DFT results

| formula | symmetry | system | measured | theory | remark | result |
|---|---|---|---|---|---|---|
| rhombohedral Hf2Ti2Ru | R-3m | - | - | PBEsol | - | elastic constant C33 254.2 GPa; elastic constant C44 75.09 GPa; Poisson's ratio (Hill average) 0.279; longitudinal speed of sound in a polycrystal 4.809 km/s; transverse speed of sound in a polycrystal 2.661 km/s; elastic Debye temperature 339.9 K |
| AgCdSeF | P4/nmm | - | - | PBEsol | - | volume 17 Å³ per atom |
| LiBeP | R-3m | - | - | SCAN+rVV10 | doubtful: the cell isn't fully relaxed | calculated band gap 1.4 eV |
| tetragonal Ti2NbRh3 | P4/mmm | - | - | HSE06 | - | calculated band gap 0.0 eV |
| polar orthorhombic hafnium oxide | Pca21 | - | HfO2 (phase not stated): band gap = 6.0 eV | TPSS | - | calculated band gap 4.5 eV |
| trigonal CaBePH | P3m1 | - | - | HSE06 | - | lowest optical phonon at the zone centre (negative if imaginary) 221.7 cm⁻¹ |
| Al2SbAs | P-4m2 | - | - | LC-ωPBE | doubtful: it includes the strain energy of another functional's geometry | energy of mixing from AlAs and AlSb in the F-43m structure 40.13 meV/atom |
| cubic SrYAl4 | F-43m | +0.5% biaxial strain in the (110) plane | - | r2SCAN | without LO-TO splitting | highest zone-center phonon frequency 341 cm⁻¹ |
| tetragonal NaBeAs | P4/nmm | - | - | HLE17 | doubtful | mean electron effective mass 0.39 electron masses |
| orthorhombic ordered AlP0.8Sb0.2 | Imm2 | - | - | PBEsol | - | longitudinal speed of sound in a polycrystal 6.811 km/s; transverse speed of sound in a polycrystal 3.797 km/s; elastic Debye temperature 449.6 K |
| AgCuCdSiSe4 | I-4 | - | - | HSE06 | - | volume 24 Å³ per atom |
| CdSiAsN | I212121 | - | - | HISS | - | density of states within about 0.4 eV of the Fermi level 0.015 states/eV per atom |